First-principles data

## CaMgCu (P6̄2m), (101̄0) surface, 6.5 Å film
r2SCAN+D3(BJ)-ATM results
work function: 2.8 eV

## ordered K₀.₅Na₀.₅TaO₃ (Amm2)
r2SCAN+D3(BJ)-ATM results
theoretical widest gap near the Fermi level: 2.747 eV
theoretical gap between filled and empty levels: 2.747 eV

## Ta4CoP (P4/mcc), (101) surface, 7.7 Å film
PBEsol results
density of states within about 0.2 eV of the Fermi level: 0.961 states/eV per atom

## Ca2CdSbBr3 (P4/mmm)
SevenNet-0 (machine-learned potential) results
elastic Debye temperature: 181.0 K

## SiBiSe₃ (R3̄), In replacing Si (In_Si), 1 in 6
r2SCAN+rVV10 results
remark: doubtful
net spin moment of the cell: 0.125 μB
largest spin moment on one atom: 0.015 μB

## SrPbTe₂ (P3̄1m)
r²SCAN results
shear modulus (Hill average): 19.65 GPa
Young's modulus (Hill average): 50.22 GPa
energy of mixing from SrTe and PbTe in the P63/mmc structure: 1.037 meV/atom
Poisson's ratio (Hill average): 0.278
longitudinal speed of sound in a polycrystal: 3.212 km/s
transverse speed of sound in a polycrystal: 1.783 km/s

## TaSn2S4Se2 (P-3m1)
HISS results
density of states within about 0.4 eV of the Fermi level: 0.183 states/eV per atom

## CaRhBi₂ (P4/nmm), Mg replacing Bi (Mg_Bi) (8-fold site), 1 in 16
PBEsol results
density of states within about 0.4 eV of the Fermi level: 0.576 states/eV per atom